First-principles data

r²SCAN on r²SCAN+rVV10 geometries gives a surface O atom (bonded to 3 Zr, and to Zr of the adsorbate; 0.4 Å below the adsorbate-free surface's top heavy atom) beside intact adsorbed Zr(NEtMe)4 on bare monoclinic ZrO2(-111) (coverage 0.75 per nm²) a ground-state q_Bader(O) of -1.38 e and an O Bader charge (core-hole state, incl. hole charge) of -0.85 e.
HSE gives B on Ga's site next to a vacancy of Ga in zinc-blende GaAs (F-43m) (charge 0, spin 3/2, about Cs symmetry, nucleus: As with 3 Ga at 2.45 to 2.46 Å, 4.33 Å from the atom with the most spin) (remark: the ground state is unsure; the isotropic part lacks core polarization; in a test radical the isotropic part was over 25% off the all-electron value) an A_iso(⁷⁵As) of 112 MHz and an axial hyperfine interaction parameter b for ⁷⁵As (where A∥ = a + 2b) of 60.6 MHz.
PBEsol on HSE06 geometries gives a defect pair of substitutional vanadium on the Si site and a C-on-Si antisite in 4H-carborundum (P63mc, no. 186) (4H polytype, charge 0, spin 1/2, on the quasi-cubic site of Si and the quasi-cubic site of Si, about C1 symmetry, nucleus: C with 3 Si at 1.87 to 1.88 Å and 1 V at 1.99 Å, 1.99 Å from the atom with the most spin) a carbon-13 contact hyperfine coupling of -14.5 MHz, a ¹³C anisotropic hyperfine parameter b (A∥ = a + 2b) of 0.82 MHz and a N↑ − N↓ in the atom's Voronoi cell of -0.004 electrons.
TASK gives interstitial hydrogen near the interface of amorphous SiO2 on (-201) β-Ga2O3 (5.2 Å into the β-Ga2O3 from interface 2, bonded to 1 O at charge +1, bonded to 2 Ga at charge -1) (remark: one site in one model; the H stays a proton, with its electrons on the stack's own atoms; its depth differs with its charge; the same calculation in HSE06 missed its lab check) a Hubbard U of the defect level, U_eff, with q = 0 as the middle charge state of -1.91 eV.
G0W0@ωB97X-D3(BJ)//ωB97X-D3(BJ) gives gaseous Ta(iPr)F4 (name: tetrafluoro(isopropyl)tantalum) (remark: not checked against measurements) a binding energy of occupied level 13, counted from the highest, with levels of like energy grouped of 16.9 eV, a binding energy of occupied level 14, counted from the highest, with levels of like energy grouped of 17.0 eV, a binding energy of occupied level 15, counted from the highest, with levels of like energy grouped of 17.4 eV, a binding energy of occupied level 16, counted from the highest, with levels of like energy grouped of 19.8 eV, a binding energy of occupied level 17, counted from the highest, with levels of like energy grouped of 23.0 eV and a binding energy of occupied level 18, counted from the highest, with levels of like energy grouped of 25.4 eV.
LC-ωPBE-D3(BJ)/SMD//B3LYP-D4 gives the scission of the Si-N bond of Si(OH)3-NH2 (a Si3N4 model cluster) by HF2⁻ in aqueous solution (1 additional explicit water molecule(s), etchant 1 mol/L, associative pathway) (remark: this method missed its lab check; with so few waters the separated reactants lie too high, so the etchant seems too reactive) a Gibbs free energy of the product complex relative to the separated reactants at 25 °C of -35.8 kJ mol⁻¹.
r²SCAN ΔSCF on r²SCAN+rVV10 geometries gives a surface O atom (bonded to H and Sn, and to Zn of the adsorbate; 0.1 Å above the adsorbate-free surface's top heavy atom; one of 2 alike) beside the adsorbed product of the step O-H* + O-ZnEt* → (O)2Zn* + C2H6 (earlier: ZnEt2 binds at O-H and loses Et as C2H6) on hydroxylated rutile SnO2(110), with 4.7 terminal OH and 4.7 bridging OH per nm² (coverage 0.78 per nm²) (remark: its lab check passed, but had no case like this; the product may have lower forms) an O 1s BE (vs. E_vac of the adsorbate-free surface, one-point calibration to experiment) of 537.31 eV, a binding energy offset of the oxygen 1s photoemission peak from the substrate's own peak of 1.31 eV, an O 1s BE shift from the substrate line (initial-state part only) of 0.27 eV and an O 1s core-level shift from the substrate line (final-state part only) of 1.04 eV.
r²SCAN predicts that Ge-substituted AlSb (F-43m, Al-site dopant fraction 6.25%, dopant concentration 1.1×10²¹ cm⁻³) (periodically arranged neutral impurities, cell dimensions from r2SCAN+rVV10 for the undoped crystal, no spin-orbit interaction) (remark: not checked against measurements; one dopant per cell can't show mixed charge states) has a free-carrier-to-dopant ratio n_free/N_dop (carriers in host bands) of 0.00.
r²SCAN with a full core hole predicts that an O atom (neighbours Ga at 1.91 Å (which has 4 O), Zn at 2.00 Å (4 O), Zn at 2.00 Å (4 O), Zn at 2.04 Å (4 O)) in Ga-Zn-O in the amorphous phase (Ga:Zn at. ratio 1:2) (melt-quench model no. 5, without defects, 1 eV smearing, energy calibration from the experimental ZnO peak position) (remark: not checked against measurements; a learned potential made the glass) has a peak absorption cross section at the oxygen K edge (1st peak out of 2) of 1.18 Mb and an absolute height of the 2nd of 2 peaks in the oxygen K-edge absorption spectrum of 0.93 Mb.
r²SCAN gives a Ga atom (bonded to 4 O; 3.65 Å from the defect) at interstitial H (charge -1; as H on metal; nearest metals Ga at 1.7 Å, In at 1.8 Å, Zn at 3.0 Å, In at 3.0 Å and Zn at 3.1 Å) in amorphous InGaZnO_x (In/Ga/Zn molar ratio 2/1/2) (remark: not checked against measurements; a learned potential made the glass; usually not the lowest form at this charge; includes a lasting rearrangement of the glass; without the cell's charged background, about 0.2 eV higher per unit of positive charge; with the core hole its sign may differ) a Ga 1s BE shift (initial state only) vs. mean Ga BE of the defect-free film of -0.41 eV and an initial-state gallium 1s core-electron binding energy minus that of the same atom without the defect of 0.21 eV.
r²SCAN gives an O atom (bonded to 4 In; 3.10 Å from the defect) at interstitial H (charge -1; as H on metal; nearest metals In at 1.7 Å, In at 2.0 Å, In at 3.1 Å, In at 3.5 Å and Ga at 3.7 Å) in amorphous InGaZnO_x (In/Ga/Zn molar ratio 10/1/1) (remark: not checked against measurements; a learned potential made the glass; usually not the lowest form at this charge; without the cell's charged background, about 0.2 eV higher per unit of positive charge; with the core hole its sign may differ) an O 1s BE shift (initial state only) vs. mean O BE of the defect-free film of 0.21 eV and an initial-state oxygen 1s core-electron binding energy minus that of the same atom without the defect of -0.27 eV.
transition-state theory on HSE06-D3(BJ)//r²SCAN+rVV10 with a ωB97M-V cluster correction gives the reaction F* + H* → HF(g) (recombinative desorption) at two top atoms that face each other across a trough (Si-F and Ge-H) on H/Si(110) surface, H-covered everywhere but the reaction site (1.25 nm² simulation cell) (remark: r2SCAN+rVV10 missed its lab check on barriers; the products lie above the transition state; the saddle may be that of another motion) a log10 of the rate constant in s⁻¹ at 400 °C of -8.1, a log10 of the rate constant in s⁻¹ at 600 °C of -3.1, a log10 of the rate constant in s⁻¹ at 800 °C of 0.1 and a log10 of the rate constant in s⁻¹ at 1000 °C of 2.2.
LC-ωPBE-D3(BJ)/SMD//B3LYP-D4 predicts that the aqueous cleavage of the Ge-O bond of Ge(GeH3)3-OGeH3 (a cluster model of germanium's native oxide) by H2O2 (keeping its O-O bond) (3 more waters included explicitly, 1 mol dm⁻³ etchant, proceeds directly with no adduct) (remark: this method missed its lab check; no saddle was found, so a constrained structure stands in for it) has a Gibbs energy of the transition state relative to the separated reactants (Ge-O forms and Ge-O breaks, 25 °C) of 108.8 kJ/mol.
harmonic transition-state theory on rev-vdW-DF2 predicts that the reaction CH2NH2* → CHNH2* + H* on Pt(111) (remark: this method missed its lab check on barriers) has a log10 of the forward rate coefficient in s⁻¹ at 200 °C of 5.3, a log10 of the forward rate coefficient in s⁻¹ at 300 °C of 6.6, a log10 of the forward rate coefficient in s⁻¹ at 400 °C of 7.5 and a log10 of the reverse rate constant in s⁻¹ at 300 °C, per site at unit coverages of 5.7.
G₀W₀@r²SCAN + r²SCAN+rVV10 relaxation energies gives Ti_i in stibnite diantimony trisulfide (remark: a lower state may be missing; less sure for a partly filled d or f shell; not converged with the cell's size; not checked against measurements) a trap level Et − Ev (4+/3+) of 1.09 eV.
harmonic transition-state theory on RPBE//rev-vdW-DF2 gives the reaction Rh(Me-amd)(CO)2* → Rh(Me-amd)(CO)* + CO* on Rh(111) precovered with 11.4 Al per nm² (1.57 nm² cell, Me-amd: N,N'-dimethylacetamidinate) (remark: the surface itself rearranges; the layer rearranges into a higher form than its reference, and a lower one may exist; an adsorbed state may be short-lived; it may split as it lands; the layer has a lower arrangement that the search missed; the barrier may be far too high, as the path may not begin at the reactant's lowest pose; the search may have missed a lower arrangement of the layer; only an estimate, as no saddle converged; may be too fast, as any rise to the separated fragments isn't counted) a log10 of the forward rate coefficient in s⁻¹ at 200 °C of 4.7, a log10 of the forward rate coefficient in s⁻¹ at 300 °C of 6.0 and a log10 of the forward rate coefficient in s⁻¹ at 400 °C of 7.0.
r²SCAN predicts that an O atom (bonded to 2 In and 1 Zn; 2.65 Å from the defect) at an O vacancy holding two H (charge +2; as one H on metal and a hydroxyl; the missing O was bonded to 3 In; nearest metals In at 2.0 Å, In at 2.3 Å, In at 2.7 Å, Zn at 2.8 Å and In at 3.5 Å) in In-Zn-O in the amorphous phase (In:Zn at. ratio 5:1) (remark: such values missed their lab check; a learned potential made the glass) has a ¹⁷O quadrupolar coupling constant C_Q of 5.52 MHz and an electric-field-gradient (EFG) asymmetry η of 0.57.
HSE gives Mn on Ga's site next to O on N's site in wurtzite GaN (P63mc) (in its lowest form at each charge) (remark: not checked against measurements) a trap level Et − Ev (1+/0) of 1.09 eV, a pressure coefficient of ε(+1/0) − EV of 13 meV/GPa and a pressure dependence of the (+1/0) level depth below EC, d(EC − ET)/dP of 25 meV/GPa.
r²SCAN predicts that ordered Ti-for-Cu substitution (1 per 16 Cu sites) in Cu (copper) (Fm-3m, no. 225) (neutral Cu15Ti cell, space group Im-3m) (remark: good to about 1 Å³) has a solute-induced change in volume ΔV per atom of titanium, referenced to the pure matrix of 5.3 Å³.
DFT-LDA gives an uncharged 180° domain wall in a CuInP2S6-type monolayer of CuAlP2S6 (started between two rows of mobile ions, two walls per 2 cells) (remark: not checked against measurements; the wall may be at a saddle, and functionals differ widely) a σDW (negative if stripe domains are more stable) of -14.18 meV/Å and a maximum polar displacement within a domain as a fraction of the single-domain value of 1.05.
rev-vdW-DF2 gives MoCl5 on the Si-terminated tetragonal MoSi2(112) surface at an initial Cl coverage of 6.5 atoms/nm² (periodic surface cell of 1.24 square nanometres) (remark: the surface itself rearranges; the layer rearranges into a higher form than its reference, and a lower one may exist; an adsorbed state may be short-lived; may include a further rebuilding of the surface) a minimum adsorbate–surface Cl–Si distance of 2.19 Å and a longest Mo-Cl bond length in the adsorbate of 2.65 Å.
HSE06 on r²SCAN geometries gives an In atom (bonded to 5 O; 3.61 Å from the defect) at interstitial H (charge +1; as a hydroxyl; nearest metals Ga at 2.4 Å, Zn at 2.4 Å, Zn at 2.7 Å, In at 3.0 Å and In at 3.2 Å) in amorphous InGaZnO_x (In/Ga/Zn molar ratio 3/1/1) (remark: such values missed their lab check, which had only other elements; a learned potential made the glass) a ¹¹⁵In nuclear quadrupole coupling constant (C_Q) of -349 MHz.
B2GP-PLYP-D3(BJ)//ωB97X-D3(BJ) predicts that the gas-phase dissociative ionization e⁻ + WO2(NEt2)2 → WO(NEt2)2 + O⁺ + 2 e⁻ (remark: not checked against measurements) has a thermochemical reaction threshold ΔE(0 K) of 20.98 eV.
PBE0-D3(BJ)//ωB97X-D3(BJ) gives the gas-phase oxidative addition of H2O to RuCl2(CO)2 to form RuH(OH)Cl2(CO)2 (remark: the same calculation in ωB97M-V missed its lab check on activation energies) an activation enthalpy ΔH‡ at 298 K for the singlet pathway from isolated reactants of 128.1 kJ mol⁻¹.
HSE predicts that O vacancy with 2 added H atoms near the amorphous La2O3/amorphous SiO2 interface (depth in a-SiO2 = 1.6 Å, relative to interface 1) (remark: one site in one model) has a total spin magnetisation in charge state +1 of 1 Bohr magnetons and a Hirshfeld spin moment of the Si atom carrying the most spin, charge state +1 of 0.67 Bohr magnetons.
RPBE gives C at a vacancy trap site in Co (cobalt metal) (P63/mmc, no. 194) (ferromagnetic host with equilibrated vacancies, in 1 bar CH4 + 1 bar H2, compound phases excluded) (remark: not checked against measurements) a log10 of the equilibrium concentration of dissolved C in atoms per host atom at 100 °C of -39.2, a log10 of the equilibrium concentration of dissolved C in atoms per host atom at 400 °C of -19.0 and a log10 of the equilibrium concentration of dissolved C in atoms per host atom at 800 °C of -9.4.
r²SCAN with a full core hole predicts that an O atom (neighbours Ga at 1.82 Å (which has 3 O), Zn at 1.97 Å (4 O), In at 2.26 Å (6 O); 1.74 Å from the defect) at an O vacancy (charge 0; the missing O was bonded to 1 In, 1 Ga and 1 Zn; nearest metals Ga at 1.4 Å, Zn at 2.0 Å, In at 2.0 Å, In at 3.3 Å and Zn at 3.4 Å) in amorphous In-Ga-Zn oxide (In:Ga:Zn = 2:3:1) (1 eV broadening, energy scale calibrated to ZnO's measured peak) (remark: such values missed their lab check; a learned potential made the glass) has a rising-edge energy at 0.25 Mb in the O K-edge absorption spectrum of 531.46 eV, a spectral centroid Ec of the oxygen K-edge absorption in the range 528 to 548 eV of 538.47 eV, a 1st peak energy in O K-XANES (of 3 peaks) of 532.7 eV, a hν at the 2nd of 3 O K-edge absorption maxima of 534.6 eV and an energy of the 3rd of 3 peaks in the O K-edge XAS spectrum of 541.0 eV.
r²SCAN predicts that SiC (polytype 4H, P63mc) with 3.8×10²⁰ cm⁻³ of Te impurities at 0.781% occupancy of the C sublattice (supercell with periodic neutral dopants, hexagonal site, 4 nearest-neighbour Si, lattice vectors of the undoped host (r2SCAN), site symmetry m, scalar-relativistic (no SOC)) (remark: not checked against measurements; another form is close in energy, and other methods may prefer it; other states lie between the host-like edges) has an energy separation of filled and empty bands in the doped crystal at the calculated k-points of 0.357 eV.
detailed balance with unit sticking on r²SCAN+rVV10//rev-vdW-DF2 predicts that Ru(CO)5/RuAl(110) with mixed Al/Ru termination (remark: the same calculation in rev-vdW-DF2 missed its lab check on binding energies; a pose with a barely broken bond is lower; some starts fell apart, so it may be short-lived; the slab's lower magnetic state isn't used) has a log10 k_des (s⁻¹) at 200 °C of -32.6, a log10 k_des (s⁻¹) at 300 °C of -23.5 and a log10 k_des (s⁻¹) at 400 °C of -17.2.
r²SCAN gives Ti_i migration in zinc blende indium monophosphide (path: the lowest for long-range travel, charge +4) (remark: this method missed its lab check) a minimum eigenvalue of ΔPij = Pij(saddle) − ⟨Pij(ground state)⟩, averaged over orientations, P being the elastic dipole tensor (positive for expansion) of 0.0 eV, a second-largest eigenvalue of the migration dipole tensor P_sad − ⟨Pgs⟩, ground state averaged over its orientations, positive sign for dilation of 2.4 eV and a largest principal value of the saddle-point elastic dipole tensor relative to the orientationally averaged ground-state dipole tensor (positive for lattice expansion) of 2.4 eV.
HSE06 on r²SCAN geometries gives α-Ga2O3 (R-3c) with In on 6.25% of the Ga sites (2.6×10²¹ cm⁻³) (periodic array of neutral dopants, at the undoped r2SCAN lattice, no spin-orbit coupling) (remark: not checked against measurements) a free-carrier-to-dopant ratio n_free/N_dop (carriers in host bands) of 0.00, a calculated host bandgap before doping of 4.616 eV and an energy separation of filled and empty bands in the doped crystal at the calculated k-points of 4.612 eV.
rev-vdW-DF2 gives an ordered monolayer of the silanetriol C12H25F3O3Si (O-H* + R-Si(OH)3 → O-Si(OH)2R* + H2O, R = 12,12,12-trifluorododecyl) on β-Si3N4(0001) with 6.0 OH and 6.0 NH per nm² (4 molecules per nm², 2 per cell) (remark: this kind of calculation missed its lab check; such tilts were far too large; the silanes aren't cross-linked) a mean chain tilt from the substrate normal of 1.5 deg.